Simulation summary

PBEsol on HSE06 geometries predicts that B_Si-B_C in 3C-silicon carbide [#216] (3C polytype, charge +1, spin 1/2, about Cs symmetry, nucleus: Si with 3 C at 1.85 to 1.88 Å and 1 B at 1.99 Å, 1.99 Å from the atom with the most spin, mean of 2 alike) (remark: probably depends on the cell's size) has a spin density integrated over the atom's Voronoi cell of 0.040 electrons.
r2SCAN on HSE06 geometries predicts that V_Ga-S_P in GaP (gallium(III) phosphide) (charge -1, spin 1/2, about Cs symmetry, nucleus: Ga with 4 P at 2.33 to 2.38 Å, 2.33 Å from the atom with the most spin, mean of 2 alike) has a spin density integrated over the atom's Voronoi cell of 0.004 electrons.
DD-PBE0 on HSE06 geometries gives Sn_Hf-Lu_Hf in monoclinic hafnia (charge +1, spin 1, about C1 symmetry, nucleus: Sn with 6 O at 2.00 to 2.14 Å, part of the defect, 4.49 Å from the atom with the most spin) a spin density integrated over the atom's Voronoi cell of -0.007 electrons.
DD-PBE0 on HSE06 geometries gives S on O's site next to Sn on Si's site in alpha-quartz SiO2 [P3221] (charge +1, spin 1/2, about C1 symmetry, nucleus: Si with 3 O at 1.58 to 1.59 Å and 1 S at 2.17 Å, 2.17 Å from the atom with the most spin) a spin density integrated over the atom's Voronoi cell of 0.000 electrons.
DD-PBE0 on HSE06 geometries gives Os_Al in α-aluminum oxide [#167] (charge +1, spin 1, about C1 symmetry, nucleus: Os with 6 O at 1.94 to 2.02 Å, part of the defect and with the most spin) (remark: not fully relaxed) a spin density integrated over the atom's Voronoi cell of 1.519 electrons.
PBEsol on HSE06 geometries predicts that Hf_Si-C_Si in beta-silicon nitride (charge -1, spin 1/2, about Cs symmetry, nucleus: Si with 4 N at 1.73 to 1.78 Å, 2.89 Å from the atom with the most spin, mean of 2 alike) has a spin density integrated over the atom's Voronoi cell of 0.026 electrons.
DD-PBE0 on HSE06 geometries gives V_O-Sc_Zr in monoclinic zirconium dioxide (charge 0, spin 1/2, on the O site with 3 Zr at a mean 2.09 Å, about C1 symmetry, nucleus: Zr with 7 O at 2.06 to 2.27 Å, 3.4 Å from the atom with the most spin) a spin density integrated over the atom's Voronoi cell of 0.007 electrons.
DFT-HSE06 gives V_O-Mg_Ti in rutile (titania) (charge -1, spin 1/2, about C1 symmetry, nucleus: Ti with 6 O at 1.88 to 2.02 Å, 2.93 Å from the atom with the most spin) a spin density integrated over the atom's Voronoi cell of 0.049 electrons, a net s-electron spin within the atom's projector augmented-wave sphere of 0.001 electrons and an integrated d spin density inside the atomic PAW sphere of 0.049 electrons.